First-principles data

Task: estimate the transition-state theory on HSE06-D3(BJ)//r2SCAN+rVV10 result for the reaction Ru(tmm)(CO)3 → Ru(tmm)(CO)2* + CO (Ru(tmm)(CO)3 = tricarbonyl(trimethylenemethane)ruthenium) at a full inhibitor layer of aniline (bound by aniline → C6H6N* + H*; 2.7 per nm²) on clean a-Al<sub>2</sub>O<sub>3</sub> surface (1.11 nm² cell, gas at 10 Pa) (remark: not checked against measurements; an unconfirmed saddle; one patch of a glass that a learned potential made; with estimated vibrations).
Answer: common logarithm of the forward reaction rate coefficient (per second, from the adsorbed state) at 250 °C -12.4

Task: estimate the transition-state theory on optB88-vdW//r2SCAN+rVV10 result for the reaction Ru(EtCp)2 → Ru(EtCp)* + EtCp* (Ru(EtCp)2 = bis(ethylcyclopentadienyl)ruthenium) at a full inhibitor layer of butanethiol (bound by BuSH → C4H9S* + ½ H2; 6.1 per nm²) on bare W(110) (1.48 nm² cell, gas at 10 Pa) (remark: not checked against measurements; from a constrained structure, not a true saddle; the inhibitors move aside, over an unknown barrier; with estimated vibrations).
Answer: common logarithm of the forward reaction rate coefficient (per second, from the adsorbed state) at 250 °C -89.8

Q: What does transition-state theory on HSE06-D3(BJ)//r2SCAN+rVV10 give for the reaction [C4H10O3Si]H* + HfCl4 → [C4H10O3Si]HfCl3* + HCl at a full inhibitor layer of butyltrihydroxysilane (bound by Si(nBu)(OH)3 + OH* → SiC4H11O3* + H2O; 4.2 per nm²) on a-HfO<sub>2</sub> (6.7 OH/nm²) (1.19 nm² cell, gas at 10 Pa) (remark: not checked against measurements; from a constrained structure, not a true saddle; one patch of a glass that a learned potential made; the products lie above the transition state; the reference layer relaxed to a lower form; with estimated vibrations)?
A: The common logarithm of the forward reaction rate coefficient (per second, from the adsorbed state) at 250 °C is 5.9 and the log10 of the reaction probability per surface collision at 250 °C is -5.5.

Task: estimate the transition-state theory on rev-vdW-DF2//r2SCAN+rVV10 result for the reaction Hf(NMe2)4 → Hf(NMe2)3* + NMe2* (Hf(NMe2)4 = tetrakis(dimethylamido)hafnium) at a full inhibitor layer of CF3C2H4SH (bound by CF3C2H4SH → C3H4SF3* + ½ H2; 5.7 per nm²), less one molecule per cell, on bare (0001) face of ruthenium (1.57 nm² cell, gas at 10 Pa) (remark: not checked against measurements; a surface atom is drawn up, over an unknown barrier; from a constrained structure, not a true saddle; the reference layer relaxed to a lower form; with estimated vibrations).
Answer: common logarithm of the forward reaction rate coefficient (per second, from the adsorbed state) at 250 °C -55.1

Task: estimate the transition-state theory on optB88-vdW//r2SCAN+rVV10 result for the reaction [C5H7O2]* + Ru(EtCp)(NC4H4) → EtCp* + [C5H7O2]Ru(NC4H4)* (Ru(EtCp)(NC4H4) = (ethylcyclopentadienyl)(pyrrolyl)ruthenium) at a full inhibitor layer of acetylacetone (enol) (bound by Hacac → C5H7O2* + ½ H2; 3.4 per nm²) on clean TiN (100) facet (1.78 nm² cell, gas at 10 Pa) (remark: not checked against measurements; from a constrained structure, not a true saddle; its electronic state is in doubt; with estimated vibrations).
Answer: common logarithm of the forward reaction rate coefficient (per second, from the adsorbed state) at 250 °C -51.5

Q: What does transition-state theory on optB88-vdW//r2SCAN+rVV10 give for the reaction O-[C10H23Si]* + MoCl5 → O-MoCl4* + [C10H23Si]Cl at a full inhibitor layer of (dimethylamino)dimethyl(octyl)silane (bound by SiMe2(nOct)(NMe2) + H* → SiC10H23* + C2H7N; 2.8 per nm²), less one molecule per cell, on amorphous SiO2 with 4.1 OH per nm² (1.45 nm² cell, gas at 10 Pa) (remark: not checked against measurements; one patch of a glass that a learned potential made; the reference layer relaxed to a lower form; the slab has a lower form; with estimated vibrations)?
A: The common logarithm of the forward reaction rate coefficient (per second, from the adsorbed state) at 400 °C is -10.2.

Task: estimate the transition-state theory on rev-vdW-DF2//r2SCAN+rVV10 result for the reaction [C6H6N]* + Ru(EtCp)2 → EtCp* + [C6H6N]Ru(EtCp) (Ru(EtCp)2 = bis(ethylcyclopentadienyl)ruthenium) at a full inhibitor layer of aniline (bound by aniline → C6H6N* + ½ H2; 3.9 per nm²) on bare (100) face of copper (1.01 nm² cell, gas at 10 Pa) (remark: not checked against measurements; a higher saddle may lie on the way; a surface atom is drawn up, over an unknown barrier; an inhibitor lifts off the surface, over an unknown barrier; crowded by its periodic images; from a constrained structure, not a true saddle; the true top may be higher; with estimated vibrations).
Answer: common logarithm of the forward reaction rate coefficient (per second, from the adsorbed state) at 250 °C -25.2

Task: estimate the transition-state theory on ωB97M-V//r2SCAN+rVV10 result for the reaction Ge-H* + Si3H8 → Ge-SiH3* + SiH3(SiH3) on Si0.5Ge0.5(100)-(2×1), with one H on each dimer atom (1.22 nm² cell, gas at 10 Pa) (remark: r2SCAN+rVV10 missed its lab check on sticking probabilities; one random arrangement of the alloy; with estimated vibrations).
Answer: common logarithm of the forward reaction rate coefficient (per second, from the adsorbed state) at 250 °C -11.9

Q: What does transition-state theory on rev-vdW-DF2//r2SCAN+rVV10 give for the reaction Ta(NtBu)(NMe2)3 → C10H26N4Ta* + H* (by C-H scission; Ta(NtBu)(NMe2)3 = (tert-butylimido)tris(dimethylamido)tantalum) at a full inhibitor layer of aniline (bound by aniline → C6H6N* + ½ H2; 2.6 per nm²) on bare (110) face of molybdenum (1.54 nm² cell, gas at 10 Pa) (remark: not checked against measurements; an unconfirmed saddle; with estimated vibrations)?
A: The common logarithm of the forward reaction rate coefficient (per second, from the adsorbed state) at 250 °C is -6.2.

Q: What does transition-state theory on ωB97M-V//r2SCAN+rVV10 give for the reaction Ge-H* + SiHCl3 → Ge-SiHCl2* + HCl on 2×1-reconstructed Ge(100) with both atoms of each dimer terminated by one H apiece (1.28 nm² cell, gas at 10 Pa) (remark: r2SCAN+rVV10 missed its lab check on sticking probabilities; with estimated vibrations)?
A: The common logarithm of the forward reaction rate coefficient (per second, from the adsorbed state) at 250 °C is -6.1.

Q: What does transition-state theory on rev-vdW-DF2//r2SCAN+rVV10 give for the reaction pyridine → C5H4N* + H* (by C-H scission, with the H going to the surface's N) on bare TaN(100), cubic phase, distorted (1.54 nm² cell, gas at 10 Pa) (remark: this method missed its lab check on sticking probabilities; a structure isn't fully relaxed; its electronic state is in doubt; the ideal slab's distortion is peculiar to this cell; with estimated vibrations)?
A: The common logarithm of the forward reaction rate coefficient (per second, from the adsorbed state) at 250 °C is -2.0.

Q: What does transition-state theory on optB88-vdW//r2SCAN+rVV10 give for the reaction O-[C6H11]* + Ru(EtCp)2 → O-Ru(EtCp)* + [C6H11]EtCp* (Ru(EtCp)2 = bis(ethylcyclopentadienyl)ruthenium) at a full inhibitor layer of 3-hexyne (bound by hexyne + H* → C6H11*; 2.8 per nm²), less one molecule per cell, on w-CoO(0001) with a bridging OH density of 5.7 × 10¹⁴ cm⁻² (Co native oxide model) (1.40 nm² cell, gas at 10 Pa) (remark: not checked against measurements; a higher saddle may lie on the way; an unconfirmed saddle; this method nearly closes the oxide's gap; with estimated vibrations)?
A: The common logarithm of the forward reaction rate coefficient (per second, from the adsorbed state) at 250 °C is -17.6.